Simulation summary

r2SCAN gives WNi4Ir (F-43m) an ωp of 3.38 eV, a r.m.s. Fermi speed of 2.40 ×10⁵ m/s, a resistivity–mean free path product (ρλ) of 11.5 ×10⁻¹⁶ Ω m² and a spin polarization of the current of 8 %.
r2SCAN+rVV10 shifted to the HSE06 gap predicts that RbKFe2Se4 (C2) has a refractive index n along [010] at λ = 589 nm of 2.63, a RI at 589 nm (vibration direction 41° from a) of 2.75 and a n(589 nm) at 17° from c of 3.06.
r2SCAN gives FrSF5 (Pnma) an enthalpy of formation of -2.12 eV/atom.
r2SCAN+rVV10 gives Tl3U2NpS6 (C2/m) a shortest U–S distance of 2.80 Å, a shortest Np–S distance of 2.81 Å and a shortest Tl–S distance of 3.22 Å.
r2SCAN predicts that LiAc4CuO8 (Cmmm) has an occupation n_2p per O atom of 4.8 and an oxygen 2p band centre (filled states only, valence band top at zero) of -1.54 eV.
r2SCAN predicts that Ti3MoMn4 (P4/mmm) has a worst-axis ρ0λ of 47.0 ×10⁻¹⁶ Ω m².
r2SCAN+rVV10 gives W2MoSe4S2 (P3m1) an electron DOS effective mass of 1.4 mₑ, an effective density of states at the conduction band edge at 300 K of 4.3e+19 cm⁻³, a ΔE to next CB of 1.28 eV, an effective mass (holes) of 1.2 mₑ, a hole DOS effective mass of 1.2 mₑ and an effective DOS Nv (T = 300 K) of 3.2e+19 cm⁻³.
r2SCAN gives Ho2Cu2O5 (Pna2_1) a shortest Cu–O distance of 1.92 Å and a shortest Ho–O distance of 2.20 Å.
r2SCAN gives Sc4RhCu2Ag (R-3m) an ε2^inter(3 eV) of 7.7 and an ε2^inter(5 eV) of 8.9.
HSE06 gives NASICON-type Na4Zr2Si3O12 a calculated smallest valence-to-conduction band separation at the same k-point of 6.10 eV and a calculated SOC-corrected band gap of 6.10 eV.
r2SCAN+U gives CaLaCrTaO6 (Pc) an occupation n_5d per La atom of 1.2, a lanthanum 5d band centre (filled states only, valence band top at zero) of -5.34 eV, an occupation n_4f per La atom of 0.2, a lanthanum 4f band centre (filled states only, valence band top at zero) of -4.32 eV, an occupation n_3d per Cr atom of 4.4 and a chromium 3d band centre (filled states only, valence band top at zero) of -2.00 eV.
r2SCAN gives AgPtAuO4 (Imma) an atomic volume of 13.6 Å³/atom.